First-principles data

CH₃C(C)C(C)CH₃ adsorbed on the Ru(0001) surface | RPBE//rev-vdW-DF2 (remark: the same calculation in rev-vdW-DF2 missed its lab check) | formation energy with CH₄(g) and H₂(g) as reference states: 6.19 eV
interstitial O in amorphous InGaZnO4, at a site where it rests at charge 0 as a peroxide ion, with O bonded to Ga at 2.00 Å, Zn at 2.28 Å, and O bonded to Ga at 1.93 Å, Zn at 2.14 Å, In at 2.43 Å, Fermi level at the conduction band minimum, against ½O2 | HISS (remark: a learned potential made the glass; not checked against measurements, and a related check on crystals missed; one site in one model; includes a lasting rearrangement of the glass) | formation energy in charge state -2: -1.77 eV